Computed values

formula; symmetry; case; functional; remark; result
Mo(110) with 3.6 F per nm² on its terrace; -; etch step *MoOF2 + *F → MoOF3(g) (the Mo is an adatom, and takes F from the terrace), 1.12 nm² cell; r2SCAN+rVV10; "not checked against measurements; the open-shell product is less sure"; largest cumulative energy rise from any state to a later one on the reaction and desorption pathway 4.76 eV
2H-MoSe2; P6_3/mmc; Sn_{Mo} defect; hybrid DFT (HSE06); -; "shortest Sn–Se separation, defect charge +1 2.64 Å; off-center distance of the Sn dopant, charge state +1 0.07 Å; shortest Sn–Se separation, defect charge 0 2.63 Å; off-center distance of the Sn dopant, charge state 0 0.06 Å; shortest Sn–Se separation, defect charge -1 2.61 Å; off-center distance of the Sn dopant, charge state -1 0.10 Å"
deposition of MoSi2(s) from MoCl4(g) and 12 SiHCl3(g), releasing 10 SiCl4(g) and 6 H2(g); -; -; r2SCAN+rVV10//rev-vdW-DF2; this method missed its lab check, putting depositions too far uphill; "reaction energy (electronic) -3.80 eV; Gibbs free energy change at 200 °C for gaseous reactants and products each at 1 bar -4.39 eV; Gibbs free energy change at 300 °C for gaseous reactants and products each at 1 bar -4.46 eV; Gibbs free energy change at 400 °C for gaseous reactants and products each at 1 bar -4.54 eV"
interstitial H in amorphous In-Ga-Zn oxide (In:Ga:Zn = 1:4:1); -; mean over sites; HSE06 (relaxed in HSE06); "a learned potential made the glass; not checked against measurements; in r2SCAN it would probably ionise first at some sites"; lowest elementary-step migration energy of metal-bound H to another metal, charge -1 0.90 eV
gas-phase dissociative electron attachment e⁻ + Rh(acac)(C2H4)2 → Rh(acac)(C2H4)⁻ + C2H4; -; acac: acetylacetonato; B2GP-PLYP-D3(BJ)//ωB97X-D3(BJ); not checked against measurements; thermochemical threshold at 0 K 1.01 eV
SiO2 on a Si(001) substrate (model #4); -; Si dangling bond (backed by three Si, a centre of the Pb family) near the interface, Si side, 1.3 Å from interface 1, Fermi level at the top of the Si valence band, w.r.t. H2 molecules; hybrid DFT (HSE06); "one site in one model; not checked against measurements"; "formation energy in charge state +1, referenced to the H-passivated site 1.32 eV; formation energy in charge state 0, referenced to the H-passivated site 1.16 eV; formation energy in charge state -1, referenced to the H-passivated site 2.15 eV"
monoclinic HfO2; P21/c; Sn on Hf's site, charge +1, spin 1/2, about C1 symmetry, nucleus: O with 1 Sn at 2.03 Å and 2 Hf at 2.05 to 2.15 Å, 2.73 Å from the atom with the most spin; hybrid DFT (HSE06); -; l = 1 component of the spin population in the atom's PAW sphere 0.021 electrons
gaseous [GaMe2(OH)]2; -; -; PBE0-D3(BJ); -; "μ 0.02 D; HOMO level -7.30 eV; calculated ε_LUMO − ε_HOMO 6.78 eV; ZPE 454.7 kJ/mol; S°(298 K) 508 J/(mol K); harmonic wavenumber of the strongest infrared band 864 cm⁻¹"
hafnon (HfSiO4); -; (F_{O}–V_{O}) defect complex, charge-state-specific ground-state geometry; hybrid DFT (HSE06); not checked against measurements; "ΔE_f (q = -1, E_F = E_VBM) at a hydrostatic volume change ΔV/V_0 = -1.5% -12 meV; ΔE_f (q = -1, E_F = E_VBM) at a hydrostatic volume change ΔV/V_0 = +1.5% -15 meV; E_form(ε_biax = -2%) − E_form(ε_biax = 0), (001) plane, q = -1, E_F = E_V 17 meV; E_form(ε_biax = +2%) − E_form(ε_biax = 0), (001) plane, q = -1, E_F = E_V -159 meV; ΔE_form (-1% strain, uniaxial stress ∥ [100], q = -1, E_F at VBM, most stable orientation) -7 meV; ΔE_form (+1% strain, uniaxial stress ∥ [100], q = -1, E_F at VBM, most stable orientation) -53 meV"
amorphous In-Ga-Zn oxide (In:Ga:Zn = 5:1:3); -; "Ga atom (neighbours O at 1.84, 1.85, 1.85 and 1.90 Å; nearest metal Zn at 2.99 Å), defect-free, quenched sample 4"; HSE06 ΔSCF on r2SCAN geometries; "not checked against measurements; a learned potential made the glass"; ΔBE(Ga 2p) relative to the Ga mean in the defect-free film -0.08 eV
reaction AlH3(N(CH3)3)* → AlH2(N(CH3)3)* + H* on Al/Ni-terminated NiAl(110) precovered with 2.4 acac per nm²; -; 1.64 nm² cell, acac: acetylacetonate; rev-vdW-DF2; this method missed its lab check on clean surfaces' barriers; "E_a from the adsorbed reactant 0.25 eV; transition-state level on the energy profile, with the gas-phase reactant as zero -1.54 eV"
third transition state in the aqueous cleavage of the Si-Ge bond of Si(GeH3)3-GeH3 (a cluster model of SiGe) by F⁻; -; "3 further explicit waters, etchant at 1 mol/L, associative path; at this point: Si-O forms and H transfer"; ωB97M-V/SMD//B3LYP-D4; -; "partial charge on the central Si from IAO population analysis 0.70 e; net atomic charge of the leaving Ge from IAO population analysis -0.14 e; forming-bond Si–O Wiberg index 0.39"